{"formula": "diamond cubic Si", "sg": "Fd-3m", "case": "Sb on Si's site next to interstitial N, net spin 1 μB at charge +1 and 0 μB at charge 0", "xc": "DFT (r2SCAN)", "mass-weighted displacement ΔQ between the charge states (+1/0) [amu^½ Å]": 4.69, "largest displacement of an atom between the charge states (+1/0) [Å]": 0.29}
{"formula": "amorphous Ga-Zn oxide (Ga:Zn = 5:1)", "case": "Ga atom (bonded to 5 O at 1.84 to 2.22 Å), defect-free, quenched sample 1", "xc": "LAK on r2SCAN geometries", "remark": "such values missed their lab check; a learned potential made the glass", "quadrupole coupling C_Q of ⁷¹Ga [MHz]": 25.9}